ZrTaC2 in P2/m / LDA / formation energy -0.88 eV per atom
Ta2MoSi6 in C222 / PBEsol / formation energy -0.56 eV per atom
AgBGe in P63/mmc, No. 194 / PBEsol / formation energy 0.54 eV per atom
intermetallic PrNi9Tl2 in R-3m, No. 166 / PBE / formation energy -0.04 eV per atom
GeBi2Se2Te2 in I-4m2, No. 119 / PBE / formation energy -0.11 eV per atom
hafnium tin telluride (HfSnTe4) in I-4, No. 82 / LAK (remark: doubtful: it includes the strain energy of another functional's geometry) / formation energy -0.34 eV per atom
indium aluminum nitride (InAlN2) in C2/m, No. 12 / LDA (remark: doubtful: it includes the strain energy of another functional's geometry) / formation energy -0.61 eV per atom
Sn2PbSi in Pmm2 / PW91 / formation energy 0.23 eV per atom
Ge2Si in Pmn21, No. 31 / PBEsol (remark: doubtful: it includes the strain energy of another functional's geometry) / formation energy 0.02 eV per atom
magnesium zirconium tin oxide (Mg2ZrSnO6) in P4/mmm, No. 123 / SCAN (remark: doubtful: it includes the strain energy of another functional's geometry) / formation energy -2.26 eV per atom
Pb2SnTiS6 in Pmm2 / PET-MAD-S 1.6 (machine-learned potential) (remark: doubtful: it includes the strain energy of another functional's geometry) / formation energy -0.77 eV per atom
intermetallic CuCo6 in Cmcm, No. 63 / PBE (remark: doubtful: it includes the strain energy of another functional's geometry) / formation energy 0.26 eV per atom
barium manganese nickel fluoride (Ba2Mn2NiF10) in C2/m, No. 12 / PBE+U / formation energy -3.33 eV per atom
CoAgSi2 in Pmn21 / r2SCAN (remark: doubtful: it includes the strain energy of another functional's geometry) / formation energy 0.16 eV per atom
intermetallic Co3NiCu in R3m, No. 160 / PBEsol / formation energy 0.06 eV per atom
SrAlGeH in P3m1, No. 156 / PBEsol / formation energy -0.54 eV per atom